DFT results

compound, space group, case, functional, remark, result
monoclinic Li3CoFeS4, "Cm, No. 8", -, DFT-r2SCAN, -, heat of formation -1.0 eV/atom
triclinic YMnBO5, "P-1, No. 2", -, r2SCAN+U, -, maximum local magnetic moment 2.44 μ_B; saturation magnetization 0.00 T; energy by which FM order is favored over the best competing order -29.5 meV per magnetic atom
Cu3In3Ga2P2S6, I-42m, -, r2SCAN+rVV10, -, incompressibility 79 GPa
V4CrRh, Pmma, -, DFT-r2SCAN, -, cell volume per atom 13 Å^3/atom
tetragonal Nb4Fe4Ge3Si4, "I4/mmm, No. 139", -, DFT-r2SCAN, -, incompressibility 181 GPa
MgSc2ZrO6, Ibca, -, DFT-r2SCAN, -, incompressibility 174 GPa
KYMo3O8, R-3m, -, r2SCAN+rVV10, -, mass density 5.24 g/cc; atomization energy per atom 6.03 eV/atom
orthorhombic Ca3IrO5, "Amm2, No. 38", -, DFT-r2SCAN, the magnetic order is undecided, magnetization M 0.1 μB per atom
orthorhombic Mo2Si2O7, "Fdd2, No. 43", -, r2SCAN+U, -, modulus of rigidity 73 GPa; E-modulus 191 GPa
monoclinic CuGa3O6, "C2/m, No. 12", -, DFT-r2SCAN, -, cell volume per atom 11 Å^3/atom
Sr3Zn2O5, Ccce, -, DFT-r2SCAN, -, heat of formation -2.4 eV/atom
orthorhombic YFeOs, "Pnma, No. 62", -, DFT-r2SCAN, -, heat of formation -0.1 eV/atom
MoF3, Cmcm, (110) surface, r2SCAN+U, -, surface energy σ 0.6 J m⁻²
monoclinic vanadium ditelluride, "C2/m, No. 12", -, r2SCAN+rVV10, the magnetic order is undecided, magnetization M 0.4 μB per atom
cubic Hf2MnIr, "Fm-3m, No. 225", -, DFT-r2SCAN, -, cell volume per atom 16 Å^3/atom
monoclinic Fe3AlF12, "C2, No. 5", -, r2SCAN+U, not an altermagnet, current spin polarization along the optimal direction 0.00 %; largest altermagnetic band splitting 0.00 eV; avg. altermagnetic splitting ΔE_avg 0.000 eV